formula & space group & system & theory & result \\
\hline
Sc₇Ge₂Te₂ & No. 44 & uniaxial [001] strain of +1.5% & r²SCAN & density of states within about 0.4 eV of the Fermi level 0.870 states/eV per atom; energy relative to the unstrained cell 0.989 meV/atom; uniaxial stress, positive in tension 1.177 GPa \\
MnNiZn₆ & No. 139 & 3 GPa & MGGAC & density of states within about 0.4 eV of the Fermi level 0.322 states/eV per atom; largest spin moment on one atom 3.431 μB \\
stannite Cu₂CdSnSe₄ & No. 121 & - & PET-MAD-S 1.6+D3(BJ) (machine-learned potential) & formation energy -0.43 eV/atom \\
BaSrNb₄O₁₂ & No. 10 & - & r²SCAN & formation energy -3.17 eV/atom \\